Calculated properties

RbBiZnF6 in P-31c
functional: r2SCAN shifted to the HSE06 gap+SOC
RI (long-wavelength limit): 1.54
optical dielectric constant: 2.37
index of refraction at 589 nm: 1.56
Δn (long-wavelength limit): 0.046
birefringence (λ = 589 nm): 0.049
Abbe number V_d: 35

Cs3Na2NpS6 in C2/m
functional: r2SCAN+rVV10 shifted to the HSE06 gap
RI (long-wavelength limit): 2.28
optical dielectric constant: 5.22
index of refraction at 589 nm: 2.78
Δn (long-wavelength limit): 0.020
birefringence (λ = 589 nm): 0.098
photon energy at which the direct absorption coefficient reaches 1 μm⁻¹: 1.93 eV

TlCuFeSe2 in I-4m2
functional: r2SCAN shifted to the HSE06 gap
RI (long-wavelength limit): 3.05
optical dielectric constant: 9.32
index of refraction at 589 nm: 3.07
Δn (long-wavelength limit): 0.095
birefringence (λ = 589 nm): 0.423
photon energy at which the direct absorption coefficient reaches 1 μm⁻¹: 1.83 eV

C8H5Br3FNO in P-1
functional: r2SCAN+rVV10 shifted to the HSE06 gap
RI (long-wavelength limit): 1.85
optical dielectric constant: 3.42
index of refraction at 589 nm: 1.90
Δn (long-wavelength limit): 0.225
birefringence (λ = 589 nm): 0.254
Abbe number V_d: 20

Mg3Mn2Si4O14 in C2/c
functional: r2SCAN+U shifted to the HSE06 gap
RI (long-wavelength limit): 1.71
optical dielectric constant: 2.94
index of refraction at 589 nm: 1.74
Δn (long-wavelength limit): 0.050
birefringence (λ = 589 nm): 0.058
Abbe number V_d: 38

BaIn2ThTe4 in P2/m
functional: r2SCAN+rVV10 shifted to the HSE06 gap
RI (long-wavelength limit): 3.17
optical dielectric constant: 10.1
index of refraction at 589 nm: 3.79
Δn (long-wavelength limit): 0.305
birefringence (λ = 589 nm): 0.171
photon energy at which the direct absorption coefficient reaches 1 μm⁻¹: 1.31 eV

FrBrCl2 in R-3m
functional: r2SCAN+rVV10 shifted to the HSE06 gap
RI (long-wavelength limit): 1.94
optical dielectric constant: 3.78
index of refraction at 589 nm: 2.02
Δn (long-wavelength limit): 0.765
birefringence (λ = 589 nm): 0.902
photon energy at which the direct absorption coefficient reaches 1 μm⁻¹: 3.90 eV

NaLiMgGe in F-43m
functional: r2SCAN shifted to the HSE06 gap
RI (long-wavelength limit): 3.82
optical dielectric constant: 14.6
index of refraction at 589 nm: 5.27
photon energy at which the direct absorption coefficient reaches 1 μm⁻¹: 1.12 eV
computed absorption onset energy minus bandgap: 0.84 eV
photon energy at which the direct absorption coefficient reaches 10 μm⁻¹: 1.81 eV

C5H11N13O7 in P-1
functional: r2SCAN+rVV10 shifted to the HSE06 gap
RI (long-wavelength limit): 1.76
optical dielectric constant: 3.10
index of refraction at 589 nm: 1.81
Δn (long-wavelength limit): 0.468
birefringence (λ = 589 nm): 0.523
Abbe number V_d: 21

LiSrTa2O6(OH) in Ama2
functional: r2SCAN shifted to the HSE06 gap
RI (long-wavelength limit): 1.97
optical dielectric constant: 3.88
index of refraction at 589 nm: 2.01
Δn (long-wavelength limit): 0.019
birefringence (λ = 589 nm): 0.027
Abbe number V_d: 31

Ba2CuBr6 in P2_1/c
functional: r2SCAN+rVV10 shifted to the HSE06 gap
RI (long-wavelength limit): 1.95
optical dielectric constant: 3.81
index of refraction at 589 nm: 2.13
Δn (long-wavelength limit): 0.120
birefringence (λ = 589 nm): 0.276
photon energy at which the direct absorption coefficient reaches 1 μm⁻¹: 2.27 eV

Na2HgThS4 in P2/m
functional: r2SCAN shifted to the HSE06 gap
RI (long-wavelength limit): 2.41
optical dielectric constant: 5.79
index of refraction at 589 nm: 2.59
Δn (long-wavelength limit): 0.227
birefringence (λ = 589 nm): 0.298
photon energy at which the direct absorption coefficient reaches 1 μm⁻¹: 2.72 eV

NaGd(SO4)2·H2O in P3_221
functional: r2SCAN shifted to the HSE06 gap
RI (long-wavelength limit): 1.56
optical dielectric constant: 2.45
index of refraction at 589 nm: 1.57
Δn (long-wavelength limit): 0.030
birefringence (λ = 589 nm): 0.031
Abbe number V_d: 100

K3MoO4 in Pmn21
functional: r2SCAN+U shifted to the HSE06 gap
RI (long-wavelength limit): 1.72
optical dielectric constant: 2.96
index of refraction at 589 nm: 1.80
Δn (long-wavelength limit): 0.022
birefringence (λ = 589 nm): 0.020
photon energy at which the direct absorption coefficient reaches 1 μm⁻¹: 2.20 eV

K3AcNp2Se6 in C2/m
functional: r2SCAN+rVV10 shifted to the HSE06 gap
RI (long-wavelength limit): 2.34
optical dielectric constant: 5.46
index of refraction at 589 nm: 2.67
Δn (long-wavelength limit): 0.287
birefringence (λ = 589 nm): 0.685
photon energy at which the direct absorption coefficient reaches 1 μm⁻¹: 1.77 eV

ordered Mg0.75Cd0.25Br2 in R-3m
functional: r2SCAN+rVV10 shifted to the HSE06 gap
RI (long-wavelength limit): 1.87
optical dielectric constant: 3.49
index of refraction at 589 nm: 1.91
Δn (long-wavelength limit): 0.032
birefringence (λ = 589 nm): 0.035
Abbe number V_d: 34

C13H7ClN2O2 in P-1
functional: r2SCAN+rVV10 shifted to the HSE06 gap
RI (long-wavelength limit): 1.87
optical dielectric constant: 3.50
index of refraction at 589 nm: 1.94
Δn (long-wavelength limit): 0.513
birefringence (λ = 589 nm): 0.597
Abbe number V_d: 16

ordered Ge0.1875Si0.8125 in P1
functional: r2SCAN shifted to the HSE06 gap
RI (long-wavelength limit): 3.39
optical dielectric constant: 11.5
index of refraction at 589 nm: 3.86
Δn (long-wavelength limit): 0.003
birefringence (λ = 589 nm): 0.005
photon energy at which the direct absorption coefficient reaches 1 μm⁻¹: 2.61 eV

SrTa2O6 in P4/mmm
functional: r2SCAN shifted to the HSE06 gap
RI (long-wavelength limit): 2.07
optical dielectric constant: 4.28
index of refraction at 589 nm: 2.12
Δn (long-wavelength limit): 0.005
birefringence (λ = 589 nm): 0.007
Abbe number V_d: 26

LiH2SeI in Pmma
functional: r2SCAN shifted to the HSE06 gap+SOC
RI (long-wavelength limit): 1.95
optical dielectric constant: 3.78
index of refraction at 589 nm: 2.01
Δn (long-wavelength limit): 0.242
birefringence (λ = 589 nm): 0.283
Abbe number V_d: 22

C17H16INO2 in P21
functional: r2SCAN+rVV10 shifted to the HSE06 gap
RI (long-wavelength limit): 1.80
optical dielectric constant: 3.23
index of refraction at 589 nm: 1.85
Δn (long-wavelength limit): 0.091
birefringence (λ = 589 nm): 0.095
Abbe number V_d: 19

Co3NbO8 in P1
functional: r2SCAN+U shifted to the HSE06 gap
RI (long-wavelength limit): 2.69
optical dielectric constant: 7.26
index of refraction at 589 nm: 3.07
Δn (long-wavelength limit): 0.230
birefringence (λ = 589 nm): 0.362
photon energy at which the direct absorption coefficient reaches 1 μm⁻¹: 2.32 eV

Cs3Sn2I2Br5 in I4/mmm
functional: r2SCAN+rVV10 shifted to the HSE06 gap
RI (long-wavelength limit): 2.27
optical dielectric constant: 5.16
index of refraction at 589 nm: 2.55
Δn (long-wavelength limit): 0.149
birefringence (λ = 589 nm): 0.043
photon energy at which the direct absorption coefficient reaches 1 μm⁻¹: 1.33 eV

NpZrN2Te in P21/m
functional: r2SCAN shifted to the HSE06 gap
RI (long-wavelength limit): 3.16
optical dielectric constant: 10.0
index of refraction at 589 nm: 3.59
Δn (long-wavelength limit): 0.254
birefringence (λ = 589 nm): 0.316
photon energy at which the direct absorption coefficient reaches 1 μm⁻¹: 1.67 eV

Rb2(AsF6)Br in C2/m
functional: r2SCAN shifted to the HSE06 gap
RI (long-wavelength limit): 1.48
optical dielectric constant: 2.20
index of refraction at 589 nm: 1.50
Δn (long-wavelength limit): 0.015
birefringence (λ = 589 nm): 0.016
Abbe number V_d: 50

Cs3NaIrO4 in C2/c
functional: r2SCAN shifted to the HSE06 gap
RI (long-wavelength limit): 1.91
optical dielectric constant: 3.63
index of refraction at 589 nm: 2.00
Δn (long-wavelength limit): 0.180
birefringence (λ = 589 nm): 0.243
photon energy at which the direct absorption coefficient reaches 1 μm⁻¹: 2.47 eV

KCoP3O9 in P-6c2
functional: r2SCAN+U shifted to the HSE06 gap
RI (long-wavelength limit): 1.58
optical dielectric constant: 2.49
index of refraction at 589 nm: 1.59
Δn (long-wavelength limit): 0.027
birefringence (λ = 589 nm): 0.029
Abbe number V_d: 75

CeAgCl6 in C2/m
functional: r2SCAN+rVV10 shifted to the HSE06 gap
RI (long-wavelength limit): 2.15
optical dielectric constant: 4.63
index of refraction at 589 nm: 2.24
Δn (long-wavelength limit): 0.480
birefringence (λ = 589 nm): 0.359
photon energy at which the direct absorption coefficient reaches 1 μm⁻¹: 1.59 eV

KVO2(SO4) in P2_12_12_1
functional: r2SCAN shifted to the HSE06 gap
RI (long-wavelength limit): 1.83
optical dielectric constant: 3.34
index of refraction at 589 nm: 1.88
Δn (long-wavelength limit): 0.092
birefringence (λ = 589 nm): 0.102
Abbe number V_d: 18

YB5O9 in P2_1/c
functional: r2SCAN shifted to the HSE06 gap
RI (long-wavelength limit): 1.69
optical dielectric constant: 2.86
index of refraction at 589 nm: 1.70
Δn (long-wavelength limit): 0.021
birefringence (λ = 589 nm): 0.022
Abbe number V_d: 77

AuGaI4 in I-4
functional: r2SCAN+rVV10 shifted to the HSE06 gap
RI (long-wavelength limit): 2.27
optical dielectric constant: 5.14
index of refraction at 589 nm: 2.42
Δn (long-wavelength limit): 0.002
birefringence (λ = 589 nm): 0.016
Abbe number V_d: 9.5

Mg2SiO4 in Fd-3m
functional: r2SCAN shifted to the HSE06 gap
RI (long-wavelength limit): 1.67
optical dielectric constant: 2.78
index of refraction at 589 nm: 1.68
Abbe number V_d: 82
photon energy at which the direct absorption coefficient reaches 1 μm⁻¹: 7.08 eV
computed absorption onset energy minus bandgap: 0.10 eV
expt.: Mg2SiO4 (forsterite): refractive index = 1.65 (at 589 nm, mean of principal indices)